Simulation summary

r²SCAN predicts that Tc1 V2 (space group I4/mmm, tetragonal) has a mean energy of a set of vacancies of 3.77 eV.

r²SCAN predicts that Sc1 Si1 (space group I4_1/amd, tetragonal) has a mean energy of a set of vacancies of 1.87 eV.

r²SCAN predicts that Be1 Ru7 Ti6 (space group R-3, rhombohedral) has a mean energy of a set of vacancies of 3.04 eV.

PBEsol predicts that Al1 Hf1 Re3 Sc1 (space group P6_3mc, hexagonal) has a mean energy of a set of vacancies of 3.44 eV.

r²SCAN predicts that inverse Heusler Mn2CoSi (space group F-43m, cubic) has a mean energy of a set of vacancies of 0.47 eV.

r²SCAN gives hexagonal Sc3In a mean energy of a set of vacancies of 1.78 eV.

r²SCAN predicts that Ge1 Hf1 (space group Cmcm, orthorhombic) has a mean energy of a set of vacancies of 1.23 eV.

r²SCAN predicts that Mo3 Tc1 V4 (space group R-3m, rhombohedral) has a mean energy of a set of vacancies of 3.61 eV.

r²SCAN predicts that Au1 Hf4 Pd1 (space group P4/mmm, tetragonal) has a mean energy of a set of vacancies of 2.54 eV.

r²SCAN gives Co1 Ru2 Si1 Ti2 (space group P-3m1, trigonal) a mean energy of a set of vacancies of 1.82 eV.

r²SCAN predicts that Al1 Be1 Mn1 Mo2 Nb2 Si1 (space group P4/mbm, tetragonal) has a mean energy of a set of vacancies of 2.61 eV.

r²SCAN predicts that La1 Si1 (space group Cmcm, orthorhombic) has a mean energy of a set of vacancies of 1.72 eV.